According to r²SCAN, tetragonal Mo3Ge (molybdenum germanide) in P42/nbc, #133 has a shear modulus G of 89 GPa and a Young's modulus of elasticity of 237 GPa.
At the BEEF-vdW level, Zr2AlN MAX phase (compare: mixture) shows a BEEF-vdW formation energy of -1.056 eV/atom, a σ(ΔE_f) over the BEEF-vdW ensemble of 0.131 eV/atom, an ensemble spread of the energy of decomposition into competing phases of 32 meV/atom and an ensemble probability of stability against decomposition into its competing phases of 11 %.
According to r2SCAN+rVV10, orthorhombic ZrV2C (zirconium vanadium carbide) in Cmmm, #65 has a shear modulus G of 64 GPa and a Young's modulus of elasticity of 169 GPa.
According to r²SCAN, orthorhombic Mn11Sb8 (manganese antimonide) in Pmn21, #31 has a formation energy of -0.03 eV/atom.
Experimentally, WO3 (P21/c) has an electron affinity of 6.4 eV. At the r2SCAN+rVV10 level, the (001) surface of WO3 in P4/nmm shows an electron affinity E_ea calculated with a semilocal XC functional of 6.95 eV and an IE (semilocal DFT) of 7.88 eV.
According to r²SCAN, cubic V-Co-Ni compound V6CoNi(111) surface in Pm-3, #200 (spin-unpolarized) has a WF of 3.89 eV.
According to r²SCAN, orthorhombic ZrNbAs (zirconium niobium arsenide) in Pnma, #62 has a bulk modulus of 166 GPa.
At the r2SCAN with spin-orbit coupling level, tetragonal Cd4TeSe3 in I-42m, #121 shows a spin-orbit split-off energy Δ_SO (r2SCAN) of 0.494 eV, a VBM spin splitting (r2SCAN) of 0.000 meV, a spin splitting at the bottom of the conduction band with the r2SCAN meta-GGA of 0.000 meV, a r²SCAN linear spin-splitting constant α_CBM of 0.00 eV Å and a proportion of Rashba-type spin texture at the CB edge calculated with r²SCAN of 0.00 %.
At the r²SCAN level, cubic Sc-Co-Al compound Sc12Co6Al in Im-3, #204 shows a density of 4.25 g/cm3, a decomposition energy ΔE_d (compound minus competing phases) of 64 meV/atom, a cohesive energy of 4.42 eV/atom and a density of states at the Fermi level of 0.68 per eV per atom.
At the r²SCAN level, orthorhombic Nb36GaSi23 (niobium gallium silicide) in Pmm2, #25 shows an average volume per atom of 15.9 A^3/atom.
At the r²SCAN level, B at an interstitial site (B_{i}) in α-tungsten disilicide shows a single-atom boron binding energy in the host of -3.05 eV, an effective volume of one added boron atom of 7.7 Å3 and a change in the cell's net magnetic moment due to a single boron interstitial of 0.00 μ_B.
According to a hydrogen-like model (on r2SCAN+rVV10's band mass), interstitial H in Ag2HgSnS4 in Pmn21 (remark: a hydrogen-like estimate) has a deepest defect level measured from the nearest band edge of 0.01 eV and a donor energy level below the bottom of the conduction band of 0.01 eV.